Simulation summary

r²SCAN gives Ba2Au2Ga (space group C2/m) an electronic DOS at the Fermi energy of 0.61 per eV per atom. r²SCAN gives LaAu$_{5}$Ga$_{2}$Sn (space group P4/mmm, No. 123) a plasma frequency of 5.28 eV, a Fermi velocity v$_{F}$ (rms) of 7.49 ×10⁵ m/s, a ρ$_{0}$ × λ of 14.1 ×10⁻¹⁶ Ω m², an ω$_{p}$,min of 4.73 eV, a maximum plasma frequency of 5.54 eV and a resistivity scaling figure of merit ρλ for the best axis of 13.3 ×10⁻¹⁶ Ω m². r²SCAN gives CuPdTe$_{2}$ (space group C2/m, No. 12) a Cu-3d N(E$_{F}$) per eV per Cu atom of 0.18, a Pd-4d N(E$_{F}$) per eV per Pd atom of 0.32, a Te-5s N(E$_{F}$) per eV per Te atom of 0.024 and a Te-5p N(E$_{F}$) per eV per Te atom of 0.55. r²SCAN predicts that TlRuF$_{6}$ (space group R$\bar{3}$m, No. 166) has an effective mass of electrons of 23.00 m_0.